DFT results

Within DFT-r2SCAN, sodium calcium orthophosphate [Cmcm, No. 63] is found to have a modulus of rigidity (G) of 45 GPa and an elastic modulus of 116 GPa. Within DFT-r2SCAN, TaGa3 [I4/mmm, No. 139] is found to have a modulus of rigidity (G) of 94 GPa and an elastic modulus of 231 GPa. Within DFT-r2SCAN, EuIr2Si2 [I4/mmm, No. 139] is found to have a modulus of rigidity (G) of 105.8 GPa and an elastic modulus of 255 GPa. Within DFT-r2SCAN, RbHCl2 [I4/mcm, No. 140] is found to have a modulus of rigidity (G) of 8 GPa and an elastic modulus of 19 GPa.